Relaxed structures from a DFT study of these cases:
- an O vacancy with added H near the interface of Al-doped HfO2/SiO2 on Si(001)
- an O vacancy near the interface of Al-doped HfO2/SiO2 on Si(001)

They can include metastable forms and reference structures, such as a clean host or a free molecule. Learned potentials proposed many of the starting structures, and made any amorphous part.

A periodic cell (Al4H5Hf30O129Si122, charge +1), relaxed in r2SCAN:
290
Lattice="10.8885 0 0 0 10.8885 0 1.0586 -0.7859 38.2747" pbc="T T T"
O 2.998 2.792 0.117
Si 9.406 9.197 0.287
Si 1.966 1.559 0.398
Si 9.976 4.249 0.455
Si 1.234 6.507 0.521
Si 7.263 6.921 0.531
Si 6.466 0.771 0.552
Si 4.113 3.852 0.644
Si 4.827 9.933 0.628
Si 0.247 2.616 1.67
Si 0.118 8.138 1.734
Si 8.331 10.784 1.685
Si 3.011 -0.037 1.772
Si 5.658 2.591 1.837
Si 2.891 5.433 1.827
Si 8.427 5.366 1.822
Si 5.708 8.125 1.813
Si 9.741 1.272 3.023
Si 1.578 9.47 3.048
Si 1.563 3.985 3.142
Si 7.047 3.989 3.125
Si 4.299 6.78 3.134
Si 4.285 1.3 3.242
Si 9.734 6.766 3.191
Si 7.079 9.435 3.199
Si 0.227 -0.058 4.424
Si 5.686 -0.078 4.529
Si 8.424 2.639 4.459
Si 2.926 2.675 4.546
Si 0.227 5.375 4.497
Si 5.676 5.382 4.462
Si 2.93 8.134 4.473
Si 8.4 8.093 4.572
Si 7.059 1.303 5.848
Si 4.327 4.038 5.848
Si 1.601 6.744 5.84
Si 9.792 9.478 5.845
Si 1.563 1.288 5.856
Si 9.754 4.013 5.854
Si 7.017 6.723 5.881
Si 4.298 9.462 5.872
Si 2.943 -0.054 7.227
Si 8.424 -0.056 7.193
Si 0.228 2.661 7.221
Si 5.69 2.671 7.199
Si 2.978 5.401 7.197
Si 8.396 5.369 7.231
Si 0.243 8.106 7.203
Si 5.661 8.097 7.23
Si 1.625 4.033 8.549
Si 7.058 9.479 8.55
Si 4.332 1.316 8.573
Si 9.759 1.292 8.576
Si 7.035 4.013 8.59
Si 4.312 6.736 8.595
Si 9.769 6.756 8.58
Si 1.583 9.459 8.579
Si 11.107 -0.072 9.94
Si 5.721 -0.041 9.92
Si 8.397 2.637 9.928
Si 2.973 2.682 9.935
Si 0.286 5.4 9.911
Si 5.683 5.381 9.95
Si 2.949 8.109 9.928
Si 8.398 8.131 9.937
Si 9.807 4.002 11.206
Si 4.345 9.469 11.23
Si 1.605 1.289 11.261
Si 7.068 1.296 11.345
Si 4.337 4.025 11.33
Si 1.618 6.763 11.325
Si 7.033 6.772 11.292
Si 9.735 9.49 11.341
Si 8.484 5.391 12.522
Si 3.021 -0.05 12.576
Si 11.115 2.637 12.603
Si 5.714 2.669 12.694
Si 3.01 5.423 12.691
Si 5.63 8.131 12.659
Si 11.122 8.132 12.667
Si 8.386 -0.061 12.776
Si 1.606 4.019 13.914
Si 7.122 4.108 13.927
Si 1.669 9.486 13.946
Si 4.345 1.276 14.021
Si 9.758 6.742 13.982
Si 9.784 1.331 14.101
Si 4.337 6.764 14.142
Si 6.954 9.457 14.104
Si 0.669 0.254 15.239
Si 2.801 2.524 15.24
Si 10.948 5.151 15.237
Si 6.289 5.899 15.187
Si 7.94 7.629 15.168
Si 8.661 3.031 15.317
Si 3.069 8.31 15.437
Si 5.3 10.534 15.451
O 1.692 1.418 15.756
O 9.821 4.094 15.769
O 4.184 9.414 15.912
H 3.409 3.162 16.435
O 0.795 5.659 16.605
H 8.277 7.902 16.592
O 7.954 2.633 16.745
O 11.257 10.372 16.664
O 6.237 5.405 16.757
O 2.307 7.779 16.814
O 5.755 0.302 16.873
Si 1.279 6.807 17.607
O 9.957 1.437 17.906
Si 10.599 -0.02 18.021
Si 8.481 2.062 18.154
Si 5.705 5.537 18.25
O 10.836 7.567 18.174
O 4.175 5.037 18.256
O 9.416 9.795 18.342
Si 6.086 0.137 18.444
O 7.428 0.996 18.704
O 5.756 7.039 18.826
O 6.438 9.488 18.791
O 1.929 6.147 18.941
Si 9.685 8.337 18.957
O 6.55 4.607 19.248
O 8.292 7.6 19.177
O 0.718 -0.121 19.332
O 4.913 0.658 19.437
O 8.666 3.13 19.358
Si 3.11 5.161 19.449
Si 6.75 8.096 19.512
O 2.571 3.657 19.794
Si 7.662 4.035 20.229
O 10.307 8.749 20.49
Si 10.907 10.353 20.725
O 8.644 5.218 20.81
O 3.795 5.752 20.804
O 9.667 0.523 20.919
O 6.615 8.152 21.117
H 0.995 2.236 21.19
Si 2.235 3.029 21.245
O 6.878 0.173 21.293
Hf 4.911 0.698 21.411
O 6.9 3.273 21.453
Si 8.347 0.374 21.853
O 3.43 2.133 21.91
O 0.845 9.967 22.045
O 3.943 10.08 22.136
O 1.969 4.326 22.227
O 1.967 7.575 22.201
Si 9.064 5.668 22.282
Hf 10.948 8.026 22.479
Al 7.507 8.492 22.53
O 10.672 5.728 22.638
Hf 3.203 6.135 22.624
O 8.851 7.286 22.571
O 8.734 9.825 22.63
O 8.232 1.401 23.122
O 5.439 1.44 23.342
O 8.174 4.786 23.295
Hf 6.827 2.932 23.422
O 4.268 7.556 23.508
Hf 2.904 9.281 23.541
Al 0.873 4.456 23.664
O 6.89 8.912 24.121
O 5.037 3.792 24.293
O 0.708 8.567 24.261
Hf 3.733 2.027 24.393
O 2.026 5.655 24.374
O 2.616 0.252 24.506
O 1.897 2.991 24.456
O 10.345 3.811 24.569
Hf 8.472 -0.282 24.668
O 10.269 0.525 24.662
Hf 8.707 5.102 25.302
O 6.895 6.153 25.284
Hf 5.542 7.907 25.303
Hf 11.133 2.071 25.406
O 7.468 3.417 25.372
O 3.913 9.225 25.386
O 10.177 6.343 25.673
O 7.481 0.87 25.804
O 4.311 6.323 25.959
O 9.18 9.327 26.046
Hf 5.651 4.683 26.13
Hf 10.889 8.197 26.136
O 4.251 1.419 26.262
Hf 2.495 5.359 26.289
Hf 2.926 -0.215 26.631
O 1.505 1.418 26.808
O 3.826 3.959 26.856
O 10.006 2.245 27.145
O 0.933 4.279 27.126
O 1.38 6.835 27.11
O 6.332 8.516 27.086
O 1.392 9.339 27.132
Hf 8.002 2.211 27.177
O 8.647 4.651 27.343
O 6.204 3.205 27.557
O 9.776 7.603 27.824
O 6.09 5.822 27.889
Hf 10.376 5.643 28.041
Hf 8.525 9.231 28.041
O 3.807 9.024 28.21
O 7.867 0.347 28.306
Hf 4.35 2.394 28.267
O 3.089 0.719 28.502
Hf 0.903 2.59 28.474
Hf 2.003 8.007 28.723
Hf 5.558 7.632 28.757
O 3.517 6.535 28.976
O 10.102 9.893 29.05
O 2.695 3.31 29.152
Hf 7.038 4.677 29.204
O 5.376 0.914 29.449
O 7.919 2.8 29.401
O 7.538 8.223 29.414
O 10.792 4.088 29.465
O 11.547 6.624 29.63
O 5.159 3.841 29.802
O 8.848 5.722 29.806
Hf 3.853 -0.555 29.888
Hf 7.345 1.058 30.076
O 1.832 9.5 30.119
O 11.637 1.489 30.245
Hf 3.543 4.973 30.233
O 6.373 6.271 30.445
O 4.971 8.65 30.481
Hf 10.858 -0.44 30.727
Al 8.008 7.053 30.792
O 8.853 0.179 31.109
Hf 10.862 5.351 31.073
O 1.904 4.847 31.437
O 3.765 -0.048 31.768
O 6.499 0.313 31.817
O 3.971 6.146 31.791
Al 1.152 2.183 31.871
O 7.408 8.236 32.03
O 9.397 6.606 32.07
O 10.025 9.158 32.222
O 10.814 3.457 32.328
Hf 5.355 7.629 32.288
O 11.751 7.058 32.518
O 11.396 0.649 32.596
O 2.686 2.48 32.615
Si 5.082 0.029 32.664
Hf 7.905 10.022 32.752
Si 10.316 7.702 32.912
O 7.209 3.449 33.109
O 6.208 6.057 33.203
O 5.598 9.497 33.246
Hf 2.496 6.027 33.253
O 3.463 8.01 33.346
O 5.051 1.411 33.468
O 4.612 3.945 33.508
O 9.096 1.414 33.568
Si 3.867 2.502 33.702
Si 6.125 4.558 33.736
Si 10.626 0.932 34.008
Si 10.892 3.713 34.003
Si 8.23 2.724 34.177
O 1.002 4.918 34.182
O 9.357 3.854 34.526
O 10.057 7.981 34.503
O 11.354 2.25 34.611
O 7.562 -0.468 34.669
O 3.42 -0.422 34.651
Si 3.157 8.873 34.706
O 10.614 -0.352 34.96
O 3.428 5.879 34.992
O 1.577 8.626 34.963
O 3.445 2.128 35.233
O 6.567 4.576 35.274
O 7.432 2.055 35.397
Si 10.972 9.009 35.433
Si 7.029 0.531 35.836
Si 3.828 0.652 35.84
O 4.011 8.237 35.916
O 5.419 0.475 36.125
Si 3.885 6.659 36.316
Si 6.359 4.964 36.809
O 5.298 6.172 36.913
O 10.84 8.913 37.024
O 2.87 0.259 37.099
O 7.814 0.244 37.218
O 7.749 5.44 37.445
H 10.383 2.908 37.512
O 2.795 6.536 37.483
H 5.616 8.835 37.482
O 5.836 3.647 37.555
O 1.261 4.577 38.237
O 9.388 7.234 38.242

A periodic cell (Al4H5Hf30O129Si122, net moment 1 μB), relaxed in r2SCAN:
290
Lattice="10.8885 0 0 0 10.8885 0 1.0586 -0.7859 38.2747" pbc="T T T"
O 2.965 2.799 0.143
Si 9.376 9.187 0.271
Si 1.943 1.554 0.376
Si 6.43 0.758 0.528
Si 9.934 4.235 0.466
Si 1.199 6.5 0.513
Si 7.219 6.912 0.527
Si 4.787 9.921 0.628
Si 4.092 3.852 0.651
Si 0.212 2.596 1.67
Si 0.078 8.124 1.736
Si 8.289 10.768 1.68
Si 5.624 2.571 1.841
Si 2.854 5.426 1.832
Si 8.379 5.354 1.829
Si 5.666 8.114 1.821
Si 2.969 10.841 1.773
Si 9.698 1.254 3.03
Si 1.524 3.97 3.148
Si 7.003 3.971 3.142
Si 1.534 9.457 3.059
Si 4.242 1.284 3.25
Si 4.256 6.768 3.15
Si 9.69 6.751 3.2
Si 7.037 9.423 3.208
Si 0.175 -0.08 4.443
Si 8.378 2.616 4.479
Si 0.178 5.353 4.512
Si 5.624 5.36 4.484
Si 2.881 8.116 4.494
Si 5.637 10.789 4.546
Si 2.878 2.654 4.562
Si 8.351 8.073 4.59
Si 1.511 1.266 5.88
Si 7.006 1.279 5.873
Si 4.271 4.016 5.877
Si 9.706 3.99 5.88
Si 1.548 6.721 5.865
Si 6.965 6.701 5.908
Si 4.248 9.441 5.898
Si 9.738 9.456 5.872
Si 8.363 -0.085 7.23
Si 5.633 2.643 7.231
Si 2.916 5.371 7.236
Si 11.072 8.077 7.235
Si 2.885 -0.083 7.258
Si 11.059 2.632 7.257
Si 8.34 5.341 7.263
Si 5.602 8.069 7.266
Si 4.271 1.287 8.611
Si 9.696 1.264 8.618
Si 1.561 4.002 8.6
Si 6.978 3.981 8.629
Si 4.252 6.705 8.637
Si 9.708 6.726 8.621
Si 1.523 9.428 8.618
Si 6.996 9.449 8.597
Si 5.651 -0.071 9.97
Si 11.037 -0.109 9.983
Si 2.91 2.644 9.986
Si 8.33 2.604 9.984
Si 5.625 5.345 9.996
Si 11.097 5.363 9.967
Si 2.878 8.068 9.976
Si 8.332 8.092 9.989
Si 1.528 1.252 11.311
Si 9.724 3.974 11.281
Si 4.271 9.433 11.278
Si 6.998 1.261 11.408
Si 4.281 3.986 11.38
Si 1.541 6.722 11.383
Si 6.97 6.729 11.357
Si 9.668 9.453 11.396
Si 2.927 -0.106 12.628
Si 8.4 5.349 12.631
Si 11.041 2.6 12.663
Si 2.942 5.373 12.74
Si 5.557 8.091 12.706
Si 11.036 8.084 12.737
Si 8.311 -0.107 12.84
Si 5.649 2.636 12.772
Si 1.545 3.97 13.977
Si 1.585 9.428 14.021
Si 4.255 1.223 14.056
Si 7.038 4.069 14.06
Si 9.683 6.704 14.091
Si 9.709 1.292 14.163
Si 4.26 6.726 14.183
Si 6.88 9.393 14.169
Si 0.566 0.186 15.314
Si 2.715 2.448 15.306
Si 10.928 5.122 15.332
Si 6.155 5.856 15.319
Si 7.848 7.573 15.289
Si 8.622 2.995 15.42
Si 2.986 8.24 15.519
Si 5.208 10.486 15.482
O 1.608 1.34 15.826
O 9.795 4.057 15.82
O 4.104 9.358 15.947
H 3.329 3.085 16.5
O 0.805 5.574 16.701
H 8.194 7.902 16.696
O 11.099 10.286 16.707
O 5.625 0.306 16.881
O 7.986 2.626 16.881
O 5.89 5.402 16.873
O 2.274 7.696 16.913
Si 1.21 6.753 17.723
O 10.017 1.394 18.033
Si 10.638 -0.09 18.151
Si 8.498 1.925 18.243
O 10.74 7.516 18.152
Si 6.081 0.04 18.415
Si 5.554 5.409 18.437
O 7.55 0.684 18.531
O 4.011 4.989 18.621
O 6.247 9.336 18.657
O 9.552 9.762 18.713
O 1.799 6.138 19.115
O 5.804 6.838 19.124
O 6.388 4.263 19.194
Si 9.779 8.245 19.233
O 0.969 -0.101 19.266
O 8.28 7.645 19.276
O 5.099 0.757 19.482
O 8.501 2.863 19.566
Si 6.729 8.09 19.569
Si 2.891 5.132 19.758
O 2.259 3.638 20.058
Si 7.446 3.839 20.313
O 10.501 8.302 20.676
Si 0.645 0.125 20.825
O 8.293 5.152 20.772
O 10.018 0.695 20.935
H 1.548 1.457 20.934
O 6.535 8.412 21.127
O 7.181 0.216 21.234
O 3.479 5.577 21.211
Si 2.174 2.818 21.436
Hf 5.257 0.972 21.453
O 6.692 3.114 21.572
Si 8.656 0.457 21.779
O 1.186 10.128 22.003
O 4.066 -0.405 22.087
O 3.559 2.336 22.1
Si 8.88 5.765 22.132
O 10.548 5.792 22.197
O 1.059 3.323 22.437
O 8.638 7.342 22.395
O 2.053 7.715 22.45
Al 7.543 8.721 22.475
Hf 10.904 8.021 22.616
O 8.983 9.916 22.636
O 8.523 1.544 22.972
Hf 3.414 6.417 22.996
Al 11.38 4.704 23.331
O 8.275 4.856 23.322
O 4.5 8.018 23.314
Hf 2.921 9.562 23.384
O 5.68 1.42 23.466
Hf 7.083 2.903 23.65
O 1.86 5.602 24.018
O 6.986 9.184 24.093
O 5.235 3.753 24.348
O 0.897 9 24.259
Hf 3.94 2.066 24.422
O 2.677 0.454 24.501
O 10.119 7.031 24.484
Hf 8.774 -0.003 24.597
O 10.489 0.884 24.577
O 10.427 4.142 24.701
O 2.317 3.244 24.94
Hf 5.619 8.158 25.14
O 4.181 6.217 25.239
O 6.885 6.445 25.276
O 3.922 9.358 25.344
O 7.669 1.37 25.438
Hf 11.324 2.393 25.445
O 7.59 3.845 25.43
Hf 8.835 5.575 25.365
Hf 10.969 8.235 25.906
Hf 5.708 4.868 26.027
Hf 2.429 5.087 25.98
O 9.39 9.605 25.998
O 4.323 1.479 26.334
Hf 2.925 -0.154 26.592
O 1.474 1.37 26.815
O 1.311 6.736 26.863
O 3.929 4.217 26.96
O 6.398 8.66 27.032
O 10.089 2.342 27.139
Hf 8.114 2.504 27.078
O 1.002 4.166 27.117
O 1.443 9.325 27.071
O 9.485 7.324 27.201
O 8.608 4.691 27.42
O 6.228 3.317 27.48
O 6.057 5.958 27.821
Hf 8.501 9.18 27.844
Hf 10.431 5.552 27.978
O 7.952 0.337 28.082
O 3.844 9.096 28.13
Hf 4.42 2.479 28.238
O 3.039 0.826 28.518
Hf 1.016 2.499 28.5
Hf 1.994 7.987 28.559
Hf 5.591 7.749 28.71
O 3.547 6.643 28.931
O 10.102 9.531 29.01
Hf 7.054 4.748 29.112
O 2.737 3.342 29.172
O 5.407 0.926 29.323
O 7.904 2.812 29.316
O 7.584 8.24 29.342
O 10.838 4.029 29.456
O 11.51 6.676 29.485
Hf 3.796 -0.53 29.804
O 5.199 3.915 29.752
O 8.862 5.732 29.802
Hf 7.383 1.012 29.86
O 1.85 9.454 30.019
Hf 3.574 5.05 30.138
O 11.626 1.377 30.216
O 6.377 6.339 30.397
O 4.999 8.721 30.442
Hf 10.825 -0.558 30.634
Al 8.032 7.08 30.738
O 8.876 0.133 30.956
Hf 10.869 5.352 30.977
O 1.919 4.945 31.35
O 3.781 0.018 31.682
O 6.541 0.394 31.7
O 3.997 6.175 31.745
Al 1.145 2.096 31.83
O 9.423 6.606 32.042
O 7.433 8.255 31.981
O 10.85 3.426 32.242
Hf 5.382 7.652 32.217
O 10.006 9.164 32.213
Si 5.124 0.092 32.533
O 11.781 7.127 32.491
O 11.394 0.574 32.561
O 2.667 2.478 32.574
Hf 7.894 10.062 32.671
Si 10.322 7.703 32.889
O 7.194 3.457 33.094
O 5.637 9.564 33.13
Hf 2.501 6.055 33.179
O 6.209 6.074 33.183
O 3.499 8.03 33.326
O 5.059 1.431 33.41
O 9.09 1.391 33.49
O 4.595 3.963 33.467
Si 3.862 2.511 33.645
Si 6.111 4.572 33.706
Si 10.912 3.695 33.908
Si 10.62 0.9 33.955
Si 8.239 2.713 34.115
O 1.007 4.913 34.09
O 9.376 3.838 34.44
O 11.35 2.229 34.537
O 10.069 7.97 34.487
O 7.566 -0.462 34.619
O 3.434 -0.425 34.633
Si 3.164 8.876 34.685
O 10.596 -0.35 34.958
O 3.384 5.887 34.961
O 1.581 8.649 34.954
O 3.452 2.132 35.185
O 6.518 4.572 35.26
O 7.48 2.052 35.37
Si 10.968 9.007 35.412
Si 7.04 0.531 35.791
Si 3.838 0.663 35.797
O 3.989 8.23 35.914
O 5.43 0.501 36.094
Si 3.838 6.648 36.291
Si 6.316 4.955 36.793
O 5.239 6.146 36.916
O 10.82 8.893 37.01
O 2.884 0.278 37.071
O 7.792 0.226 37.197
O 7.701 5.447 37.437
H 10.341 2.897 37.523
O 2.748 6.519 37.467
H 5.561 8.813 37.489
O 5.821 3.636 37.563
O 9.351 7.223 38.25
O 1.221 4.563 38.254

A periodic cell (Al4H5Hf30O129Si122, net moment 1 μB), relaxed in r2SCAN:
290
Lattice="10.8885 0 0 0 10.8885 0 1.0586 -0.7859 38.2747" pbc="T T T"
O 3.003 2.798 0.134
Si 9.416 9.197 0.285
Si 1.977 1.56 0.403
Si 9.98 4.251 0.464
Si 1.244 6.507 0.526
Si 7.27 6.92 0.541
Si 6.475 0.769 0.56
Si 4.831 9.935 0.637
Si 4.125 3.851 0.658
Si 0.253 2.616 1.675
Si 0.127 8.141 1.737
Si 8.34 10.783 1.69
Si 3.018 -0.033 1.784
Si 5.667 2.588 1.849
Si 2.9 5.435 1.834
Si 8.433 5.368 1.833
Si 5.713 8.127 1.82
Si 9.745 1.275 3.03
Si 1.569 3.988 3.146
Si 7.051 3.993 3.135
Si 4.304 6.784 3.142
Si 1.581 9.476 3.056
Si 9.741 6.771 3.198
Si 7.085 9.438 3.204
Si 4.29 1.303 3.253
Si 0.229 -0.053 4.435
Si 5.692 -0.075 4.536
Si 8.429 2.643 4.466
Si 0.233 5.379 4.502
Si 5.679 5.388 4.472
Si 2.934 8.14 4.479
Si 2.93 2.68 4.555
Si 8.405 8.098 4.58
Si 1.605 6.751 5.843
Si 1.565 1.296 5.867
Si 7.061 1.31 5.853
Si 4.327 4.046 5.858
Si 9.757 4.02 5.86
Si 7.02 6.731 5.89
Si 4.301 9.469 5.877
Si 9.79 9.484 5.856
Si 2.947 -0.049 7.234
Si 8.421 -0.046 7.203
Si 0.228 2.671 7.232
Si 5.691 2.677 7.205
Si 2.979 5.412 7.205
Si 8.4 5.377 7.238
Si 0.245 8.108 7.207
Si 5.662 8.107 7.239
Si 4.332 1.324 8.581
Si 9.758 1.301 8.585
Si 7.036 4.021 8.592
Si 1.623 4.05 8.558
Si 4.313 6.748 8.604
Si 9.772 6.762 8.59
Si 1.583 9.463 8.581
Si 7.05 9.496 8.563
Si 11.107 -0.069 9.941
Si 5.712 -0.027 9.944
Si 2.969 2.694 9.933
Si 8.395 2.65 9.938
Si 0.285 5.409 9.934
Si 2.945 8.118 9.937
Si 8.403 8.149 9.935
Si 5.688 5.391 9.951
Si 9.805 4.005 11.227
Si 1.595 1.304 11.253
Si 4.336 4.034 11.322
Si 1.615 6.782 11.346
Si 7.042 6.79 11.281
Si 4.316 9.489 11.251
Si 9.736 9.501 11.35
Si 7.07 1.314 11.362
Si 8.493 5.422 12.524
Si 2.986 -0.016 12.597
Si 11.101 2.613 12.62
Si 5.633 8.142 12.637
Si 5.708 2.692 12.702
Si 3.008 5.417 12.688
Si 11.119 8.157 12.695
Si 8.402 -0.04 12.788
Si 1.603 3.996 13.899
Si 7.123 4.146 13.914
Si 4.335 1.3 14.027
Si 9.771 6.749 14.009
Si 1.615 9.558 13.99
Si 4.352 6.765 14.108
Si 6.959 9.471 14.072
Si 9.787 1.325 14.168
Si 10.969 5.125 15.24
Si 6.305 5.933 15.19
Si 7.948 7.666 15.161
Si 2.792 2.531 15.269
Si 8.64 3.056 15.311
Si 3.082 8.34 15.329
Si 0.631 0.261 15.437
Si 5.315 10.548 15.423
O 1.695 1.437 15.827
O 9.821 4.094 15.783
O 4.206 9.412 15.833
H 3.417 3.207 16.433
O 0.933 5.588 16.552
H 8.256 7.994 16.572
O 7.841 2.68 16.683
O 2.274 7.832 16.654
O 6.278 5.456 16.761
O 5.733 0.285 16.856
O 11.218 10.48 16.908
Si 1.247 6.882 17.459
O 10.712 7.578 17.772
O 9.585 1.284 17.939
O 4.124 5.292 18.14
Si 8.251 2.15 18.153
Si 5.675 5.713 18.22
Si 10.543 0.053 18.3
Si 5.97 0.152 18.458
O 5.741 7.249 18.7
O 7.031 1.332 18.775
O 6.692 9.631 18.763
O 1.91 6.466 18.871
O 9.708 9.701 18.907
O 8.296 7.559 18.988
Si 9.817 8.089 19.013
O 8.552 3.315 19.233
O 6.421 4.807 19.314
Si 3.057 5.431 19.335
O 4.678 0.362 19.394
Si 6.848 8.178 19.421
O 0.649 0.497 19.527
O 2.407 3.969 19.57
Si 7.585 4.168 20.201
O 10.501 7.649 20.405
O 3.773 5.917 20.713
O 8.576 5.314 20.815
O 9.399 0.918 20.983
Si 2.123 3.206 20.969
O 6.7 8.186 21.032
Si 10.99 0.474 21.068
O 6.647 0.35 21.289
Hf 4.646 0.702 21.356
O 3.309 2.187 21.357
O 6.862 3.355 21.417
O 11.236 9.941 21.791
Si 8.111 0.502 21.854
H 0.782 1.469 21.906
O 2.041 4.373 22.17
O 2.047 7.673 22.225
Hf 10.971 8.061 22.237
O 3.728 10.114 22.21
Si 9.054 5.709 22.284
Al 7.504 8.49 22.507
O 8.549 9.939 22.538
O 10.644 5.642 22.644
Hf 3.214 6.177 22.563
O 8.863 7.318 22.664
O 7.997 1.409 23.227
O 5.143 1.608 23.329
O 8.14 4.807 23.286
Hf 6.695 3.004 23.36
Al 0.869 4.454 23.577
O 4.311 7.516 23.574
Hf 2.915 9.219 23.706
O 6.887 8.866 24.125
O 5.041 3.918 24.292
O 2.005 5.672 24.32
O 0.852 8.627 24.255
O 1.912 3.025 24.457
O 10.36 3.773 24.549
Hf 8.481 -0.287 24.624
O 10.259 0.561 24.577
O 2.688 0.271 24.663
Hf 3.755 2.132 24.746
Hf 8.731 5.032 25.262
O 6.915 6.126 25.323
Hf 5.585 7.85 25.317
Hf 11.159 2.059 25.387
O 7.433 3.384 25.358
O 3.961 9.163 25.494
O 10.18 6.283 25.729
O 7.532 0.8 25.861
O 4.306 6.251 26.036
Hf 10.959 8.155 26.042
O 9.247 9.293 25.988
Hf 5.686 4.667 26.148
Hf 2.492 5.263 26.183
O 4.416 1.243 26.461
O 3.805 3.712 26.593
Hf 2.964 -0.272 26.707
O 1.599 1.46 26.782
O 10.041 2.18 27.142
O 0.936 4.239 27.101
O 1.45 6.78 27.065
O 6.388 8.487 27.106
O 1.397 9.298 27.148
Hf 8.025 2.184 27.174
O 8.661 4.59 27.333
O 6.214 3.192 27.591
O 9.847 7.604 27.828
O 6.1 5.8 27.923
Hf 10.385 5.626 27.99
Hf 8.571 9.197 27.99
O 3.822 9.032 28.238
O 7.881 0.314 28.327
Hf 4.385 2.331 28.317
Hf 0.953 2.566 28.454
O 3.025 0.728 28.607
Hf 2.013 7.956 28.696
Hf 5.602 7.627 28.776
O 3.566 6.547 29.02
O 10.114 9.915 29.039
O 2.741 3.364 29.087
Hf 7.064 4.647 29.218
O 7.935 2.768 29.421
O 10.817 4.062 29.445
O 7.593 8.212 29.41
O 5.37 0.883 29.488
O 11.58 6.587 29.609
O 5.188 3.822 29.843
O 8.871 5.699 29.793
Hf 3.824 -0.589 29.927
Hf 7.364 1.02 30.078
O 1.833 9.448 30.131
Hf 3.578 4.969 30.241
O 11.665 1.486 30.251
O 6.407 6.268 30.464
O 5.006 8.64 30.504
Hf 10.879 -0.449 30.708
Al 8.047 7.045 30.778
Hf 10.886 5.32 31.033
O 8.876 0.169 31.134
O 1.931 4.828 31.437
O 3.777 -0.094 31.815
O 6.521 0.271 31.828
O 4.008 6.117 31.821
Al 1.178 2.168 31.874
O 9.437 6.589 32.05
O 7.446 8.217 32.037
O 10.055 9.144 32.217
O 10.844 3.441 32.337
Hf 5.393 7.606 32.291
O 0.9 7.05 32.523
O 11.428 0.635 32.602
O 2.719 2.459 32.616
Si 5.112 -0.011 32.681
Hf 7.943 10 32.756
Si 10.348 7.686 32.897
O 7.242 3.432 33.124
O 6.247 6.038 33.222
Hf 2.517 6.011 33.252
O 5.627 9.462 33.276
O 3.486 7.991 33.354
O 5.081 1.379 33.481
O 4.648 3.918 33.519
O 9.127 1.4 33.583
Si 3.9 2.477 33.701
Si 6.156 4.539 33.745
Si 10.66 0.918 34.01
Si 10.923 3.699 34.007
Si 8.264 2.708 34.188
O 1.033 4.901 34.199
O 9.389 3.839 34.541
O 10.083 7.966 34.492
O 11.384 2.235 34.621
O 7.592 -0.481 34.681
O 3.442 -0.443 34.669
Si 3.183 8.852 34.711
O 10.645 -0.367 34.964
O 3.452 5.857 34.999
O 1.604 8.606 34.983
O 3.471 2.111 35.236
O 6.586 4.559 35.289
O 7.462 2.044 35.411
Si 10.994 8.991 35.426
Si 7.054 0.519 35.84
Si 3.853 0.638 35.845
O 4.037 8.219 35.925
O 5.444 0.464 36.14
Si 3.902 6.641 36.319
Si 6.376 4.952 36.818
O 5.309 6.153 36.934
O 10.847 8.899 37.021
O 2.894 0.255 37.109
O 7.832 0.236 37.23
H 10.386 2.912 37.522
O 7.763 5.435 37.456
O 2.808 6.528 37.487
H 5.615 8.837 37.493
O 5.861 3.636 37.573
O 1.266 4.578 38.25
O 9.393 7.234 38.256
